Calculated properties

## vanadium aluminum carbide (P6_3/mmc), interstitial H, P_H2 = 1 bar, solid solution only, compounds not considered
r2SCAN results
remark: not checked against measurements
log₁₀ c_eq (dissolved H atoms per host atom, T = 100 °C): -7.4
log₁₀ c_eq (dissolved H atoms per host atom, T = 400 °C): -5.7
log₁₀ c_eq (dissolved H atoms per host atom, T = 800 °C): -4.9